Calculations on an O atom (bonded to 2 Ga and 1 Zn; 3.86 Å from the defect) at an O vacancy (charge 0; the missing O was bonded to 1 Ga and 2 Zn; nearest metals Zn at 1.8 Å, Zn at 2.4 Å, Ga at 3.5 Å, Zn at 3.6 Å and Zn at 3.6 Å) in InGaZnO4 with an amorphous structure with r2SCAN (remark: such values missed their lab check; a learned potential made the glass; it may ionize in a larger cell; includes a lasting rearrangement of the glass) yield a ¹⁷O quadrupolar coupling constant C_Q of 5.24 MHz and a η_Q of 0.75. With PBEsol on HSE06 geometries, we obtain for As on Si's site next to a vacancy of Si in α-quartz SiO2 [P3221] (charge 0, spin 1/2, about C1 symmetry, nucleus: Si with 4 O at 1.60 to 1.69 Å, 2.44 Å from the atom with the most spin) a Voronoi spin population of the atom of 0.008 electrons. With r2SCAN+rVV10//rev-vdW-DF2, we obtain for the reaction Ru(EtCp)2* → Ru(cyclo[C(CHCH3)CHCHCHCH])(EtCp)* + H* on Ru(0001) precovered with 10.1 H per nm² (1.59 nm² cell) (remark: the same calculation in rev-vdW-DF2 missed its lab check on clean surfaces' barriers; the search may have missed a lower arrangement of the layer) an activation barrier relative to the adsorbed reactant of 0.47 eV and a transition-state destabilization relative to the clean surface, both energies referenced to the gas (positive = less stable) of 0.32 eV.